Relaxed structures from a DFT study of IrSi (Pnma); MnP-type structure, axes b < a < c, in tension along [010]

They can include metastable forms, forms that only their symmetry keeps from distorting, and reference structures, such as a clean host or a free molecule. Many lattices were held, and may come from another functional.

The crystal (IrSi), relaxed in r2SCAN with its tensile strain held at 1% and its other strains free:
{"group": "Pnma", "cell": {"a": 5.53, "b": 3.283, "c": 6.241}, "sites": [["Ir", "4c", 0.0016, 0.25, 0.2052], ["Si", "4c", 0.181, 0.25, 0.5646]]}

The crystal (IrSi), relaxed in r2SCAN with its tensile strain held at 2.5% and its other strains free:
{"group": "Pnma", "cell": {"a": 5.512, "b": 3.332, "c": 6.196}, "sites": [["Ir", "4c", 0.0011, 0.25, 0.2951], ["Si", "4c", 0.18, 0.25, 0.9329]]}

The crystal (IrSi), relaxed in r2SCAN with its tensile strain held at 5% and its other strains free:
{"group": "Pnma", "cell": {"a": 5.481, "b": 3.413, "c": 6.124}, "sites": [["Ir", "4c", 0.0006, 0.75, 0.7953], ["Si", "4c", 0.1786, 0.25, 0.5715]]}

The crystal (IrSi), relaxed in r2SCAN with its tensile strain held at 7.5% and its other strains free:
{"group": "Pnma", "cell": {"a": 5.453, "b": 3.494, "c": 6.055}, "sites": [["Ir", "4c", 0.0021, 0.75, 0.7953], ["Si", "4c", 0.1776, 0.25, 0.576]]}

The crystal (IrSi), relaxed in r2SCAN with its tensile strain held at 10% and its other strains free:
{"group": "Pnma", "cell": {"a": 5.426, "b": 3.576, "c": 5.986}, "sites": [["Ir", "4c", 0.003, 0.75, 0.7957], ["Si", "4c", 0.1765, 0.25, 0.5805]]}

The crystal (IrSi), relaxed in r2SCAN with its tensile strain held at 12.5% and its other strains free:
{"group": "Pnma", "cell": {"a": 5.404, "b": 3.657, "c": 5.914}, "sites": [["Ir", "4c", 0.0037, 0.75, 0.796], ["Si", "4c", 0.1757, 0.25, 0.5853]]}

The crystal (IrSi), relaxed in r2SCAN with its tensile strain held at 15% and its other strains free:
{"group": "Pnma", "cell": {"a": 5.385, "b": 3.738, "c": 5.839}, "sites": [["Ir", "4c", 0.0044, 0.75, 0.796], ["Si", "4c", 0.1757, 0.25, 0.5907]]}

The crystal (IrSi), relaxed in r2SCAN with its tensile strain held at 17.5% and its other strains free:
{"group": "Pnma", "cell": {"a": 5.369, "b": 3.819, "c": 5.763}, "sites": [["Ir", "4c", 0.0044, 0.25, 0.7967], ["Si", "4c", 0.1748, 0.75, 0.5959]]}

The crystal (IrSi), relaxed in r2SCAN with its tensile strain held at 20% and its other strains free:
{"group": "Pnma", "cell": {"a": 5.356, "b": 3.901, "c": 5.691}, "sites": [["Ir", "4c", 0.0048, 0.75, 0.7022], ["Si", "4c", 0.1729, 0.25, 0.8996]]}

The crystal (IrSi), relaxed in r2SCAN with its tensile strain held at 22.5% and its other strains free:
{"group": "Pnma", "cell": {"a": 5.346, "b": 3.982, "c": 5.604}, "sites": [["Ir", "4c", 0.0043, 0.25, 0.7002], ["Si", "4c", 0.1696, 0.75, 0.8954]]}

The crystal (IrSi), relaxed in r2SCAN with its tensile strain held at 25% and its other strains free:
{"group": "Pnma", "cell": {"a": 5.338, "b": 4.063, "c": 5.489}, "sites": [["Ir", "4c", 0.0026, 0.75, 0.804], ["Si", "4c", 0.1638, 0.25, 0.6099]]}

The crystal (IrSi), relaxed in r2SCAN with its tensile strain held at 27.5% and its other strains free:
{"group": "Pnma", "cell": {"a": 5.345, "b": 4.144, "c": 5.339}, "sites": [["Ir", "4c", 0.0007, 0.25, 0.81], ["Si", "4c", 0.156, 0.75, 0.6156]]}

The crystal (IrSi), relaxed in r2SCAN with its tensile strain held at 30% and its other strains free:
{"group": "Pnma", "cell": {"a": 5.371, "b": 4.226, "c": 5.176}, "sites": [["Ir", "4c", 0.0011, 0.75, 0.8171], ["Si", "4c", 0.1472, 0.25, 0.6215]]}

The crystal (IrSi), relaxed in r2SCAN with its tensile strain held at 26.1% and its other strains free:
{"group": "Pnma", "cell": {"a": 5.34, "b": 4.099, "c": 5.425}, "sites": [["Ir", "4c", 0.0018, 0.75, 0.8066], ["Si", "4c", 0.1603, 0.25, 0.6123]]}

The crystal (IrSi), relaxed in PBEsol with its tensile strain held at 1% and its other strains free:
{"group": "Pnma", "cell": {"a": 5.522, "b": 3.258, "c": 6.244}, "sites": [["Ir", "4c", 0.0042, 0.25, 0.2959], ["Si", "4c", 0.182, 0.25, 0.9361]]}

The crystal (IrSi), relaxed in PBEsol with its tensile strain held at 2.5% and its other strains free:
{"group": "Pnma", "cell": {"a": 5.503, "b": 3.306, "c": 6.198}, "sites": [["Ir", "4c", 0.0043, 0.25, 0.2964], ["Si", "4c", 0.181, 0.25, 0.9336]]}

The crystal (IrSi), relaxed in PBEsol with its tensile strain held at 5% and its other strains free:
{"group": "Pnma", "cell": {"a": 5.469, "b": 3.387, "c": 6.123}, "sites": [["Ir", "4c", 0.0036, 0.75, 0.2971], ["Si", "4c", 0.1794, 0.75, 0.9291]]}

The crystal (IrSi), relaxed in PBEsol with its tensile strain held at 7.5% and its other strains free:
{"group": "Pnma", "cell": {"a": 5.437, "b": 3.467, "c": 6.05}, "sites": [["Ir", "4c", 0.0026, 0.25, 0.2974], ["Si", "4c", 0.1783, 0.25, 0.9243]]}

The crystal (IrSi), relaxed in PBEsol with its tensile strain held at 10% and its other strains free:
{"group": "Pnma", "cell": {"a": 5.407, "b": 3.548, "c": 5.976}, "sites": [["Ir", "4c", 0.002, 0.25, 0.2979], ["Si", "4c", 0.1772, 0.25, 0.9194]]}

The crystal (IrSi), relaxed in PBEsol with its tensile strain held at 12.5% and its other strains free:
{"group": "Pnma", "cell": {"a": 5.38, "b": 3.629, "c": 5.901}, "sites": [["Ir", "4c", 0.0017, 0.25, 0.2985], ["Si", "4c", 0.1762, 0.25, 0.9144]]}

The crystal (IrSi), relaxed in PBEsol with its tensile strain held at 15% and its other strains free:
{"group": "Pnma", "cell": {"a": 5.36, "b": 3.709, "c": 5.823}, "sites": [["Ir", "4c", 0.0013, 0.25, 0.2014], ["Si", "4c", 0.1757, 0.25, 0.5912]]}

The crystal (IrSi), relaxed in PBEsol with its tensile strain held at 17.5% and its other strains free:
{"group": "Pnma", "cell": {"a": 5.343, "b": 3.79, "c": 5.742}, "sites": [["Ir", "4c", 0.0013, 0.75, 0.2008], ["Si", "4c", 0.1749, 0.75, 0.5967]]}

The crystal (IrSi), relaxed in PBEsol with its tensile strain held at 20% and its other strains free:
{"group": "Pnma", "cell": {"a": 5.328, "b": 3.87, "c": 5.657}, "sites": [["Ir", "4c", 0.002, 0.25, 0.3007], ["Si", "4c", 0.173, 0.25, 0.898]]}

The crystal (IrSi), relaxed in PBEsol with its tensile strain held at 22.5% and its other strains free:
{"group": "Pnma", "cell": {"a": 5.314, "b": 3.951, "c": 5.558}, "sites": [["Ir", "4c", 0.0036, 0.25, 0.3034], ["Si", "4c", 0.1697, 0.25, 0.8928]]}

The crystal (IrSi), relaxed in PBEsol with its tensile strain held at 25% and its other strains free:
{"group": "Pnma", "cell": {"a": 5.307, "b": 4.032, "c": 5.433}, "sites": [["Ir", "4c", 0.0062, 0.25, 0.1921], ["Si", "4c", 0.1645, 0.25, 0.6134]]}

The crystal (IrSi), relaxed in PBEsol with its tensile strain held at 30% and its other strains free:
{"group": "Pnma", "cell": {"a": 5.321, "b": 4.193, "c": 5.146}, "sites": [["Ir", "4c", 0.01, 0.25, 0.3188], ["Si", "4c", 0.1529, 0.25, 0.8733]]}

The crystal (IrSi), relaxed in PBEsol with its tensile strain held at 27.5% and its other strains free:
{"group": "Pnma", "cell": {"a": 5.31, "b": 4.112, "c": 5.289}, "sites": [["Ir", "4c", 0.0087, 0.25, 0.3134], ["Si", "4c", 0.1583, 0.25, 0.8801]]}

The crystal (IrSi), relaxed in RPBE with its tensile strain held at 1% and its other strains free:
{"group": "Pnma", "cell": {"a": 5.581, "b": 3.321, "c": 6.302}, "sites": [["Ir", "4c", 0.0019, 0.25, 0.7053], ["Si", "4c", 0.1814, 0.25, 0.0648]]}

The crystal (IrSi), relaxed in RPBE with its tensile strain held at 2.5% and its other strains free:
{"group": "Pnma", "cell": {"a": 5.562, "b": 3.37, "c": 6.257}, "sites": [["Ir", "4c", 0.0014, 0.25, 0.205], ["Si", "4c", 0.1804, 0.25, 0.5673]]}

The crystal (IrSi), relaxed in RPBE with its tensile strain held at 5% and its other strains free:
{"group": "Pnma", "cell": {"a": 5.532, "b": 3.452, "c": 6.184}, "sites": [["Ir", "4c", 0.0001, 0.75, 0.7952], ["Si", "4c", 0.1791, 0.25, 0.5718]]}

The crystal (IrSi), relaxed in RPBE with its tensile strain held at 7.5% and its other strains free:
{"group": "Pnma", "cell": {"a": 5.503, "b": 3.535, "c": 6.113}, "sites": [["Ir", "4c", 0.0014, 0.25, 0.7952], ["Si", "4c", 0.178, 0.75, 0.5765]]}

The crystal (IrSi), relaxed in RPBE with its tensile strain held at 10% and its other strains free:
{"group": "Pnma", "cell": {"a": 5.476, "b": 3.617, "c": 6.042}, "sites": [["Ir", "4c", 0.0022, 0.75, 0.2956], ["Si", "4c", 0.177, 0.25, 0.0812]]}

The crystal (IrSi), relaxed in RPBE with its tensile strain held at 12.5% and its other strains free:
{"group": "Pnma", "cell": {"a": 5.452, "b": 3.699, "c": 5.967}, "sites": [["Ir", "4c", 0.0028, 0.25, 0.7959], ["Si", "4c", 0.1762, 0.75, 0.5862]]}

The crystal (IrSi), relaxed in RPBE with its tensile strain held at 15% and its other strains free:
{"group": "Pnma", "cell": {"a": 5.434, "b": 3.781, "c": 5.889}, "sites": [["Ir", "4c", 0.0034, 0.75, 0.2961], ["Si", "4c", 0.176, 0.25, 0.0917]]}

The crystal (IrSi), relaxed in RPBE with its tensile strain held at 17.5% and its other strains free:
{"group": "Pnma", "cell": {"a": 5.417, "b": 3.863, "c": 5.81}, "sites": [["Ir", "4c", 0.0035, 0.75, 0.797], ["Si", "4c", 0.1749, 0.25, 0.597]]}

The crystal (IrSi), relaxed in RPBE with its tensile strain held at 20% and its other strains free:
{"group": "Pnma", "cell": {"a": 5.404, "b": 3.946, "c": 5.73}, "sites": [["Ir", "4c", 0.0033, 0.75, 0.7983], ["Si", "4c", 0.1726, 0.25, 0.6016]]}

The crystal (IrSi), relaxed in RPBE with its tensile strain held at 22.5% and its other strains free:
{"group": "Pnma", "cell": {"a": 5.394, "b": 4.028, "c": 5.638}, "sites": [["Ir", "4c", 0.0025, 0.25, 0.8006], ["Si", "4c", 0.1691, 0.75, 0.6063]]}

The crystal (IrSi), relaxed in RPBE with its tensile strain held at 27.5% and its other strains free:
{"group": "Pnma", "cell": {"a": 5.397, "b": 4.192, "c": 5.362}, "sites": [["Ir", "4c", 0.0007, 0.25, 0.6885], ["Si", "4c", 0.1548, 0.25, 0.1175]]}

The crystal (IrSi), relaxed in RPBE with its tensile strain held at 30% and its other strains free:
{"group": "Pnma", "cell": {"a": 5.419, "b": 4.274, "c": 5.205}, "sites": [["Ir", "4c", 0, 0.25, 0.6819], ["Si", "4c", 0.1467, 0.25, 0.1234]]}

The crystal (IrSi), relaxed in RPBE with its tensile strain held at 25% and its other strains free:
{"group": "Pnma", "cell": {"a": 5.388, "b": 4.11, "c": 5.512}, "sites": [["Ir", "4c", 0.0007, 0.75, 0.8054], ["Si", "4c", 0.1625, 0.25, 0.6118]]}

The crystal (IrSi), relaxed in RPBE with its tensile strain held at 25.85% and its other strains free:
{"group": "Pnma", "cell": {"a": 5.39, "b": 4.138, "c": 5.462}, "sites": [["Ir", "4c", 0, 0.75, 0.8074], ["Si", "4c", 0.1599, 0.25, 0.6137]]}
